Calculated properties

Task: estimate the DFT (LDA) result for Sc2CoAl (space group #123).
Answer: bulk modulus 104 GPa

Q: What does PET-OMat-S (machine-learned potential) give for CeLu2In3 (space group #123)?
A: The bulk modulus is 51 GPa.

Task: estimate the DFT-r2SCAN result for Ca3ScAu4 (space group P4/mmm) (-3% biaxial strain in the (001) plane) (remark: doubtful).
Answer: energy relative to the unstrained cell 11.88 meV/atom

Task: estimate the optPBE-vdW result for zinc-blende beryllium sulphide (-0.75% equibiaxial strain in (111)).
Answer: volume 14 Å³ per atom

Q: What does DFT-r2SCAN give for ordered Zn0.5Cd0.5Te (space group #160)?
A: The hole mass (harmonic mean over directions) is 0.226 m_e.

Q: What does MS0 give for ordered K0.6Na0.4Br (space group #139) (constrained to the K3In2Br5 lattice)?
A: The mean electron mass is 0.42 electron masses.

Task: estimate the r2SCAN+D3(BJ) result for LiAg2PCl6 (space group #146).
Answer: lattice constant a 6.971 Å, lattice constant c 22.36 Å, density 2.469 g/cm³ and mean distance to the nearest neighbour 2.192 Å

Task: estimate the DFT-PBEsol result for ordered Mg0.4Hg0.6Te (space group #119).
Answer: lowest optical phonon at the zone centre (negative if imaginary) 20.24 cm⁻¹, onset of strong absorption (10 per μm) 1.599 eV, reflectance at 589 nm 36.18 %, refractive index at 589 nm 3.428, extinction coefficient at 589 nm 1.371 and refractive index at 193 nm 1.264

Q: What does PET-OMat-S (machine-learned potential) give for Co3NiCu2 (space group #99) (+1% equibiaxial strain in (001))?
A: The energy relative to the unstrained cell is 1.331 meV/atom and the mean in-plane stress, positive in tension is 1.867 GPa.

Task: estimate the DFT-r2SCAN result for ScRuCuSn (space group #216).
Answer: elastic constant C44 69.33 GPa, Poisson's ratio (Hill average) 0.370, longitudinal speed of sound in a polycrystal 4.896 km/s, transverse speed of sound in a polycrystal 2.224 km/s and elastic Debye temperature 294.1 K

Q: What does HSEsol give for MoIrNi (space group #11)?
A: The volume is 13 Å³ per atom.

Task: estimate the PET-MAD-S 1.6 (machine-learned potential) result for Ir7Ga (space group #225).
Answer: shear modulus (Hill average) 156.3 GPa, Young's modulus (Hill average) 393.3 GPa, elastic constant C11 424.0 GPa, elastic constant C12 193.9 GPa, elastic constant C44 192.0 GPa and Poisson's ratio (Hill average) 0.258